{"compound": "BeTe", "space_group": "F-43m", "system": "+1% strain applied along the [001] axis", "method": "DFT (PBEsol)", "E_strained − E_unstrained [meV atom⁻¹]": 0.519, "uniaxial stress (+ tensile, − compressive) [GPa]": 0.775}
{"compound": "CdZn3Se3Te", "space_group": "Cm", "system": "-1.5% strain applied along the [001] axis", "method": "DFT (PBEsol)", "E_strained − E_unstrained [meV atom⁻¹]": 1.023, "uniaxial stress (+ tensile, − compressive) [GPa]": -0.862}
{"compound": "HgTe", "space_group": "P42/mnm", "system": "+1.5% biaxial strain in the (001) plane", "method": "SevenNet-0 (machine-learned potential)", "E_strained − E_unstrained [meV atom⁻¹]": 1.713, "average in-plane normal stress (+ tensile, − compressive) [GPa]": 0.471}
{"compound": "Cd4S3Se", "space_group": "I4/mmm", "system": "+2% uniaxial strain along [100]", "method": "r2SCAN meta-GGA", "E_strained − E_unstrained [meV atom⁻¹]": 2.474, "uniaxial stress (+ tensile, − compressive) [GPa]": 1.834}
{"compound": "B2NP", "space_group": "P3m1", "system": "+3% biaxial strain in (10-10), no Poisson relaxation", "method": "N12", "E_strained − E_unstrained [meV atom⁻¹]": 26.85, "average in-plane normal stress (+ tensile, − compressive) [GPa]": 16.14}
{"compound": "SrAlInSnO6", "space_group": "R3", "system": "+2% biaxial strain parallel to (11-20)", "method": "PET-OMat-S (machine-learned potential)", "E_strained − E_unstrained [meV atom⁻¹]": 6.516, "average in-plane normal stress (+ tensile, − compressive) [GPa]": 3.425}
{"compound": "Pb5SeTe4", "space_group": "C2/m", "system": "+3% biaxial strain in (010), no Poisson relaxation", "method": "PET-OMat-S (machine-learned potential)", "E_strained − E_unstrained [meV atom⁻¹]": 16.61, "average in-plane normal stress (+ tensile, − compressive) [GPa]": 2.413}
{"compound": "TlGaSSe", "space_group": "P63mc", "system": "+3.6% biaxial strain in (0001), no Poisson relaxation", "method": "rVV10", "E_strained − E_unstrained [meV atom⁻¹]": 16.51, "average in-plane normal stress (+ tensile, − compressive) [GPa]": 2.469}
{"compound": "MgZn5O6", "space_group": "P-3m1", "system": "+0.5% strain applied along the [0001] axis", "method": "r2SCAN meta-GGA", "E_strained − E_unstrained [meV atom⁻¹]": 0.198, "uniaxial stress (+ tensile, − compressive) [GPa]": 1.319}
{"compound": "BaMgBiF", "space_group": "P4/nmm", "system": "+1% biaxial strain in the (001) plane", "method": "PET-MAD-S 1.6 (machine-learned potential)", "E_strained − E_unstrained [meV atom⁻¹]": 0.970, "average in-plane normal stress (+ tensile, − compressive) [GPa]": 0.567}
{"compound": "MgZnO2", "space_group": "P-6m2", "system": "+2.4% uniaxial strain along [1-100]", "method": "PET-MAD-S 1.6 (machine-learned potential)", "E_strained − E_unstrained [meV atom⁻¹]": 1.883, "uniaxial stress (+ tensile, − compressive) [GPa]": 2.446}
{"compound": "BiTlF6", "space_group": "R-3", "system": "-1.2% biaxial strain in the (10-10) plane", "method": "DFT (PBEsol)", "E_strained − E_unstrained [meV atom⁻¹]": 0.482, "average in-plane normal stress (+ tensile, − compressive) [GPa]": -0.326}
{"compound": "CdHg2ZnTe4", "space_group": "P-4m2", "system": "-2% biaxial strain parallel to (110)", "method": "GAM", "E_strained − E_unstrained [meV atom⁻¹]": 3.774, "average in-plane normal stress (+ tensile, − compressive) [GPa]": -0.760}
{"compound": "YN", "space_group": "P63/mmc", "system": "+4.5% [1-100]/[11-20] shear strain", "method": "DFT-LDA", "E_strained − E_unstrained [meV atom⁻¹]": 1.886, "shearing stress [GPa]": 0.822}
{"compound": "Li2CdSnS4", "space_group": "I-42m", "system": "+3% biaxial strain parallel to (001)", "method": "DFT (PBEsol)", "E_strained − E_unstrained [meV atom⁻¹]": 6.180, "average in-plane normal stress (+ tensile, − compressive) [GPa]": 1.441}
{"compound": "CoMo3", "space_group": "Immm", "system": "+0.5% strain applied along the [001] axis", "method": "EAM (force field)", "E_strained − E_unstrained [meV atom⁻¹]": 0.257, "uniaxial stress (+ tensile, − compressive) [GPa]": 1.109}
{"compound": "Ga3AlN4", "space_group": "I-42m", "system": "-4.5% strain applied along the [001] axis", "method": "CHGNet 0.3.0 (machine-learned potential)", "E_strained − E_unstrained [meV atom⁻¹]": 6.010, "uniaxial stress (+ tensile, − compressive) [GPa]": -3.348}
{"compound": "BSi2As", "space_group": "I-42d", "system": "+1.5% biaxial strain in (001), no Poisson relaxation", "method": "MACE-MPA-0 (machine-learned potential)", "E_strained − E_unstrained [meV atom⁻¹]": 3.525, "average in-plane normal stress (+ tensile, − compressive) [GPa]": 2.222}
{"compound": "Sb2Se2Te", "space_group": "R3m", "system": "-2% strain applied along the [0001] axis", "method": "PET-OMat-S+D3(BJ) (machine-learned potential)", "E_strained − E_unstrained [meV atom⁻¹]": 0.967, "uniaxial stress (+ tensile, − compressive) [GPa]": -0.547}
{"compound": "BaSeSO6", "space_group": "R3", "system": "-0.8% biaxial strain in the (0001) plane", "method": "PET-OMAD-S+D3(BJ) (machine-learned potential)", "E_strained − E_unstrained [meV atom⁻¹]": 0.023, "average in-plane normal stress (+ tensile, − compressive) [GPa]": -0.066}
{"compound": "w-BN", "space_group": "P63mc", "system": "-0.5% biaxial strain in the (11-20) plane", "method": "PET-OMat-S (machine-learned potential)", "E_strained − E_unstrained [meV atom⁻¹]": 0.869, "average in-plane normal stress (+ tensile, − compressive) [GPa]": -4.875}
{"compound": "Ag2Ga2S3Te", "space_group": "C2", "system": "+0.75% biaxial strain parallel to (010)", "method": "PET-OMat-S (machine-learned potential)", "E_strained − E_unstrained [meV atom⁻¹]": 0.511, "average in-plane normal stress (+ tensile, − compressive) [GPa]": 0.445}
{"compound": "Cd2Zn3S3Se2", "space_group": "Imm2", "system": "+2% biaxial strain parallel to (010)", "method": "DFT-LDA", "E_strained − E_unstrained [meV atom⁻¹]": 6.623, "average in-plane normal stress (+ tensile, − compressive) [GPa]": 2.391}
{"compound": "Ag2CdGeS4", "space_group": "I-42m", "system": "+1% strain applied along the [100] axis", "method": "r2SCAN meta-GGA", "E_strained − E_unstrained [meV atom⁻¹]": 0.205, "uniaxial stress (+ tensile, − compressive) [GPa]": 0.289}
{"compound": "In5N4P", "space_group": "R3m", "system": "-1.5% strain applied along the [0001] axis", "method": "PET-OMat-S (machine-learned potential)", "E_strained − E_unstrained [meV atom⁻¹]": 2.105, "uniaxial stress (+ tensile, − compressive) [GPa]": -2.479}
{"compound": "4H-SiC", "system": "uniaxial ε_[11-20] = +2.4%, ε_⊥ = 0", "method": "PET-OMAD-S+D3(BJ) (machine-learned potential)", "E_strained − E_unstrained [meV atom⁻¹]": 8.565, "uniaxial stress (+ tensile, − compressive) [GPa]": 10.99}
{"compound": "Be2Sn2PAs3", "space_group": "C2", "system": "-1.5% biaxial strain parallel to (001)", "method": "rMS-RPBEl", "E_strained − E_unstrained [meV atom⁻¹]": 4.276, "average in-plane normal stress (+ tensile, − compressive) [GPa]": -2.087}
{"compound": "SrSn4Se5", "space_group": "Immm", "system": "-1% strain applied along the [010] axis", "method": "PET-OMAD-S (machine-learned potential)", "E_strained − E_unstrained [meV atom⁻¹]": 1.091, "uniaxial stress (+ tensile, − compressive) [GPa]": -1.309}
{"compound": "Zn3S2Te", "space_group": "I-4m2", "system": "-1% strain applied along the [001] axis", "method": "DFT-LDA", "E_strained − E_unstrained [meV atom⁻¹]": 0.335, "uniaxial stress (+ tensile, − compressive) [GPa]": -0.484}
{"compound": "Be3ZnSe4", "space_group": "P-43m", "system": "+0.5% biaxial strain parallel to (110)", "method": "PET-MAD-S 1.6 (machine-learned potential)", "E_strained − E_unstrained [meV atom⁻¹]": 0.479, "average in-plane normal stress (+ tensile, − compressive) [GPa]": 0.814}
{"compound": "MgSe", "space_group": "P42/mnm", "system": "-0.8% biaxial strain in the (100) plane", "method": "DFT (PBEsol)", "E_strained − E_unstrained [meV atom⁻¹]": 0.143, "average in-plane normal stress (+ tensile, − compressive) [GPa]": -0.130}
{"compound": "SrHfV2O8", "space_group": "C2/m", "system": "-1.5% strain applied along the [001] axis", "method": "r2SCAN meta-GGA", "E_strained − E_unstrained [meV atom⁻¹]": 0.962, "uniaxial stress (+ tensile, − compressive) [GPa]": -1.322}